hexagonal TaNbC₂ in P6̄m2, no. 187, N_{C} defect (next to 3 Nb and 2 Ta), 1 in 16 by DFT-r2SCAN → lattice constant a 3.692 Å, lattice constant c 4.422 Å, mean distance between the dopant and its 5 nearest neighbours 2.161 Å, relative change in mean atomic volume -0.354 %
trigonal Pb₄Sn₂S₃Te₃ in P3m1, no. 156, Al_{Sn} defect (next to 3 S and 3 Te), 1 in 6 by DFT-r2SCAN → lattice constant a 4.398 Å, lattice constant c 21.27 Å, mean distance between the dopant and its 6 nearest neighbours 2.729 Å, relative change in mean atomic volume -0.396 %
monoclinic Bi₄STeSe₄ in Cm, no. 8 by PBEsol+D3(BJ) → harmonic average of the effective mass of holes over crystal directions 0.373 mₑ
trigonal CaMg₅Se₆ in P31m, no. 157 by MS1 (remark: doubtful: the cell and its end members may not have kept one structure) → ΔH_mix relative to MgSe (P63mc) and CaSe (P63mc) 31.22 meV/atom
tetragonal Ti₂FeIr₂PdGa₂ in P4̄m2, no. 115 by DFT-HSE06 → density of states within about 0.4 eV of the Fermi energy 0.321 states/eV per atom
BeHg5Te6 in Cm, (010) surface, 20.2 Å film by DFT-r2SCAN → E_vac − E_VBM 5.08 eV
monoclinic Y₂C₃N₆ in C2/m, no. 12, Ag_{Y} defect, 1 in 6 by DFT-r2SCAN → substitution energy E_sub 9.72 eV
Ga2S3 in Cm, (010) surface, 5.5 Å film by WC → electron affinity χ 4.11 eV